First-principles data

Crystal  Symmetry  Case  Method  Result
La$_{2}$Ir$_{4}$Sn$_{3}$Ge  P$\bar{4}$m2, #115  V$_\text{Sn}^{×}$ (4-fold site), 30 atoms per supercell  DFT (PBEsol)  DOS near E$_{F}$ (about ±0.4 eV) 0.553 states/eV per atom
Ti3VPdSi3  Pm  -  DFT (PBEsol)  DOS near E$_{F}$ (about ±0.4 eV) 0.882 states/eV per atom
VW$_{5}$N$_{6}$  P$\bar{6}$m2, #187  O$_\text{N}$ (site 1 of 3), site fraction 1/24  r²SCAN+D3(BJ)-ATM  DOS near E$_{F}$ (about ±0.4 eV) 0.452 states/eV per atom
La$_{2}$Pt$_{4}$CuSi$_{3}$  C222, #21  V$_\text{La}^{×}$, 40 atoms per supercell  HSE06 hybrid DFT  DOS near E$_{F}$ (about ±0.4 eV) 0.435 states/eV per atom
Pt$_{2}$Cu$_{3}$  P4$_{2}$/m, #84  Au$_\text{Pt}$, site fraction 1/12  OFR2  DOS near E$_{F}$ (about ±0.4 eV) 0.579 states/eV per atom
Cr$_{2}$InS$_{4}$  I4$_{1}$/amd, #141  vanadium-on-Cr substitution, site fraction 1/8  r2SCAN meta-GGA  DOS near E$_{F}$ (about ±0.4 eV) 0.322 states/eV per atom; spin polarisation near the Fermi level 73.20 %; net spin magnetic moment per cell 26.14 μB; largest on-site spin moment 3.223 μB
Ba3LaTa2O9  P-3m1  Nb substituting for Ta, 1 in 6  r2SCAN meta-GGA  DOS near E$_{F}$ (about ±0.4 eV) 0.214 states/eV per atom
AgCu$_{5}$  P4/mmm, #123  -  HSE06 hybrid DFT  DOS near E$_{F}$ (about ±0.4 eV) 0.244 states/eV per atom